First-principles data

Crystal; System; Functional; Result
layered hexagonal (held flat) GaN with In on 8.33% of the cation sites; clamped to the wurtzite phase's (0001) plane at +1% biaxial strain, one quasi-random Ga44In4N48 cell; r2SCAN+rVV10; "mean net Bader charge of Ga 1.70 e; mean net Bader charge of In 1.66 e; mean net Bader charge of N -1.70 e"
Mg-Ti co-doped h-BN-like GaN (8.33% Mg, 8.33% Ti of cation sites), constrained to be planar; clamped to the wurtzite phase's (0001) plane at -2% biaxial strain, one quasi-random Ga40Mg4Ti4N48 cell; r2SCAN+rVV10; "mean net Bader charge of Ga 1.69 e; mean net Bader charge of Mg 1.70 e; mean net Bader charge of Ti 2.05 e; mean net Bader charge of N -1.72 e"